First-principles data

adsorbed Al(N(CH₃)₂)2F on the Al–Co-terminated (110) surface of CoAl by detailed balance with unit sticking on optB88-vdW//rev-vdW-DF2 (remark: the same calculation in rev-vdW-DF2 missed its lab check on binding energies) -> log10 of the desorption rate constant in s⁻¹ (200 °C) -8.5, log10 of the desorption rate constant in s⁻¹ (300 °C) -3.6, log10 of the desorption rate constant in s⁻¹ (400 °C) -0.2
Hf(OtBu)4 adsorbed on TiN(111), with a full layer of O in the places of the next N, and H on one O in three, coverage 0.62 per nm², intact by r2SCAN+rVV10 (remark: an idealized termination; at best metastable, as a reacted form is lower in r2SCAN+rVV10) -> net Bader charge on the adsorbate 0.12 e, work function change on adsorption -0.45 eV
wurtzite AlN with 18.8% Ca on the cation sublattice compensated by V_N on 6.25% of N sites, stress-free, one quasi-random Al39Ca9N45 cell, single domain by r2SCAN+rVV10 (remark: not checked against measurements) -> piezoelectric constant e33 1.27 C/m², piezoelectric constant e31 -0.55 C/m², piezoelectric constant e15 -0.32 C/m², piezoelectric constant e31,f of a clamped film -1.10 C/m²
aqueous cleavage of the Si-N bond of Si(OSi(OH)3)(OH)2-NHSiH3 (a cluster model of nitride with silica on it) by acid hydrolysis with H3O⁺, 3 further explicit waters, etchant at 1 mol/L, associative path by r2SCAN-D4/SMD//B3LYP-D4 (remark: this method missed its lab check; ωB97M-V's Si-N barriers are far below those from measured etch rates) -> Gibbs energy barrier at 25 °C (largest rise from the reactants or any minimum reached first) 34.1 kJ/mol, log10 of the Eyring rate per bond in s⁻¹ (25 °C, 1 mol/L of etchant) 6.8
bare α-Al₂O₃ (0001) substrate, surface Al atom (bonded to 2 O, and to 2 F of the adsorbate; 0.9 Å above the adsorbate-free surface's top heavy atom) beside the adsorbed product of the step MoF6 → MoF5* + F*, coverage 0.73 per nm² by PBEsol ΔSCF on r2SCAN+rVV10 geometries (remark: its lab check passed, but had no case like this; the product may have lower forms) -> core-level Al 2p3/2 binding-energy shift (relative to the substrate's own line) 0.20 eV
Si, F–C defect pair (Fᵢ–Cᵢ), charge 0, spin 1/2, about Cs symmetry, nucleus: Si with 1 C at 1.87 Å and 3 Si at 2.32 to 2.47 Å, 1.87 Å from the atom with the most spin by PBEsol on HSE06 geometries (remark: sensitive to the k-mesh; the isotropic part lacks core polarization) -> isotropic ²⁹Si hyperfine coupling a 12.7 MHz, axial ²⁹Si hyperfine coupling b (A∥ = a + 2b) 0.83 MHz
amorphous In-Ga oxide (In:Ga = 3:1), O atom (bonded to 2 In and 1 Ga; to 3 In without the defect; 2.27 Å from the defect) at an O vacancy (charge +2; the missing O was bonded to 1 In and 2 Ga; nearest metals Ga at 2.0 Å, Ga at 2.1 Å, In at 2.2 Å, Ga at 3.2 Å and In at 3.2 Å) by r2SCAN meta-GGA (remark: such values missed their lab check; a learned potential made the glass) -> quadrupole coupling C_Q of ¹⁷O 5.79 MHz, field-gradient asymmetry η 0.48
amorphous InGaZnO4, O atom (bonded to 1 In and 2 Ga; 2.31 Å from the defect) at an O vacancy (charge +2; the missing O was bonded to 1 In, 1 Ga and 1 Zn; nearest metals Zn at 2.0 Å, Ga at 2.3 Å, In at 2.5 Å, Ga at 3.1 Å and Ga at 3.3 Å) by HSE06 on r2SCAN geometries (remark: such values missed their lab check; a learned potential made the glass) -> quadrupole coupling C_Q of ¹⁷O 6.13 MHz
dissociation of gaseous Ti(NCO)₄ into Ti(NCO)₃ and NCO by ωB97M-V//ωB97X-D3(BJ) (remark: not checked against measurements) -> bond dissociation energy at 0 K 3.89 eV
clean (110) facet of Mo, benzenethiol adsorbed, 1.12 nm² cell by transition-state theory on rev-vdW-DF2//r2SCAN+rVV10 (remark: this method missed its lab check on desorption) -> Arrhenius activation energy of molecular desorption (250 °C) 3.47 eV, log10 of the rate constant of molecular desorption in s⁻¹ (150 °C) -21.6, log10 of the rate constant of molecular desorption in s⁻¹ (250 °C) -13.7, log10 of the rate constant of molecular desorption in s⁻¹ (350 °C) -8.3, log10 of the rate constant of molecular desorption in s⁻¹ (450 °C) -4.5
interstitial O at the metastable form of the coincidence interface of Al-terminated θ-CuAl2(001) with N-terminated WC-type TaN(0001), most stable site, one solute atom per 1.08 nm², matched at 3:15 surface cells, rotated by 15°, TaN strained by 0.1% and -3.7% by r2SCAN meta-GGA (remark: an idealized interface, with no sites tried inside the TaN; the clean interface may be only metastable; a lower structure may exist) -> shortest O-Al distance from the solute 1.80 Å, Voronoi volume of the O solute 9.9 Å³
polar Pca2₁ phase of Hf₀.₅Zr₀.₅O₂ with 6.25 cat.% Y and compensating vacancies on 1.56% of O sites, (111) film at +1% biaxial strain, one quasi-random Hf15Zr15Y2O63 cell, uniform polarization reversal with the polar and spacer layers swapping roles by HSE06 on r2SCAN+rVV10 geometries (remark: not checked against measurements) -> switching barrier 39.3 meV per formula unit
beta-Si3N4 (space group P63/m), N on Si's site, net spin 1 μB at charge 0 and 0 μB at charge -1, in a metastable form at charge -1 by r2SCAN meta-GGA (remark: such values missed their lab check) -> relaxation energy (charge 0, from the geometry of charge -1) 0.71 eV, Huang Rhys factor (charge 0, from the geometry of charge -1) 12, effective phonon energy (charge 0, along the 0/-1 configuration coordinate) 49 meV, relaxation energy (charge -1, from the geometry of charge 0) 0.67 eV, Huang Rhys factor (charge -1, from the geometry of charge 0) 12, effective phonon energy (charge -1, along the 0/-1 configuration coordinate) 44 meV
gas-phase ligand exchange Ir(acac)(CO)2 + AlI3 → IrI(CO)2 + Al(acac)I2, acac: acetylacetonate by transition-state theory with Eckart tunneling on PBE0-D3(BJ)//ωB97X-D3(BJ) (remark: not checked against measurements; in ωB97M-V at 300 °C it's limited by collisions, so only an upper bound; one step's saddle wasn't found in DFT; overstated, as the saddle lies below the reactants) -> log10 of the rate constant in cm³ molecule⁻¹ s⁻¹ (100 °C, high-pressure limit) -9.8, log10 of the rate constant in cm³ molecule⁻¹ s⁻¹ (200 °C, high-pressure limit) -9.7, log10 of the rate constant in cm³ molecule⁻¹ s⁻¹ (300 °C, high-pressure limit) -9.7, log10 of the rate constant in cm³ molecule⁻¹ s⁻¹ (400 °C, high-pressure limit) -10.1
the aqueous equilibrium [GeCl3(OH)3]²⁻ + Cl⁻ + H⁺ ⇌ [GeCl4(OH)2]²⁻ + H2O by ωB97M-V/SMD//B3LYP-D4 with 12 explicit outer waters (remark: not checked against measurements, and ωB97M-V/SMD's mean absolute error on binding constants is 1.8 log units; a species often fell apart among outer waters) -> log10 of the equilibrium constant at 25 °C -1.3, standard Gibbs energy of reaction at 25 °C 7.6 kJ/mol
reaction 3 Mo(C6H6)2(g) + SiH4(g) → Mo3Si(s) + 6 C6H6(g) + 2 H2(g) by optB88-vdW//rev-vdW-DF2 (remark: this method missed its lab check, putting depositions too far uphill) -> electronic reaction energy -5.98 eV, reaction free energy with each gas at 1 bar (200 °C) -8.80 eV, reaction free energy with each gas at 1 bar (300 °C) -9.38 eV, reaction free energy with each gas at 1 bar (400 °C) -9.95 eV
H₃PO₄-aided reaction of Si(NHSiH₃)F₂-NHSiH₃ (SiN cluster model) with liquid water to break the Si-N bond, 3 further explicit waters, etchant at 1 mol/L, associative path by ωB97M-V/C-PCM//B3LYP-D4 (remark: this method missed its lab check; the change with temperature is unreliable; ωB97M-V's Si-N barriers are far below those from measured etch rates) -> log10 of the Eyring rate per bond in s⁻¹ (80 °C, 1 mol/L of etchant) 1.9, log10 of the Eyring rate per bond in s⁻¹ (160 °C, 1 mol/L of etchant) 3.0
Ru (space group #194), H adatom on the (0001) surface, unreconstructed, with the A step (close-packed, with a square microfacet), on the vicinal (01-19) surface with terraces 10.5 Å wide on average, between A and B steps in turn, one H per 8.1 Å of step, with H in the terrace's middle, in an hcp hollow, bonded to 3 Ru of the terrace by DFT (PBEsol) (remark: not checked against measurements) -> energy relative to its best terrace site 0.08 eV
an isolated pair of neutral K and Xe atoms, lowest electronic state found, positive if the Xe end is positive by scalar-relativistic r2SCAN -> dipole moment (0.25 Å apart) 1.90 D, dipole moment (0.3 Å apart) 0.67 D, dipole moment (0.35 Å apart) 1.22 D, dipole moment (0.4 Å apart) -0.95 D, dipole moment (0.45 Å apart) -5.01 D, dipole moment (0.5 Å apart) -5.35 D
SiH3OH adsorbed on Si-terminated tetragonal WSi2(112) by r2SCAN+rVV10//rev-vdW-DF2 (remark: the same calculation in rev-vdW-DF2 missed its lab check) -> adsorption energy (negative if bound) -0.72 eV, formation energy (against H2O(g), SiH4(g) and H2(g)) -1.40 eV
shorted thin-film capacitor of wurtzite-structured AlN(0001) with Ni-terminated NiAl(001) as top and bottom electrodes, 8 cation planes thick, CsCl-type NiAl strained to fit the film, abrupt single-domain model, at the interface that the polarization points toward by r2SCAN+rVV10 (remark: not checked against measurements; the electrode is strained by up to 6.0%) -> distance from the film's outermost cations to the electrode's first plane 2.03 Å, buckling of the electrode's first plane 0.20 Å, Bader charge of the nearer half of the electrode -5.17 e/nm², mean Bader charge of the film's outermost N -2.36 e, greatest height of the film's N beyond its outermost cations -0.58 Å
interstitial hydrogen in amorphous indium gallium zinc oxide (In:Ga:Zn = 5:1:6), 162-atom sample no. 4 by DD-PBE0 (remark: a learned potential made the glass; the activation energy is too high, to judge by measurements) -> long-range migration barrier from the deepest site (charge +1) 1.06 eV
ZrN (space group Fm-3m), Co migration by the vacancy mechanism, on N's site, paired with a vacancy of N by r2SCAN meta-GGA (remark: not checked against measurements) -> solute-vacancy binding energy (positive if they attract) 0.03 eV
amorphous InGaZnO_x (In/Ga/Zn molar ratio 4/2/3), interstitial H (charge +1) by r2SCAN meta-GGA (remark: not checked against measurements; a learned potential made the glass; without the cell's charged background, about 0.2 eV higher per unit of positive charge; with the core hole its sign may differ; some sites aren't minima in HSE06; some sites include a lasting rearrangement of the glass) -> initial-state O 1s binding-energy shift (averaged over the O other than a hydroxyl's within 4 Å of the defect, relative to the same atoms without it, mean over 23 sites) 0.09 eV, initial-state O 1s binding-energy shift (averaged over the O other than a hydroxyl's within 4 Å of the defect, relative to the same atoms without it, lowest of 23 sites) -0.10 eV, initial-state O 1s binding-energy shift (averaged over the O other than a hydroxyl's within 4 Å of the defect, relative to the same atoms without it, highest of 23 sites) 0.22 eV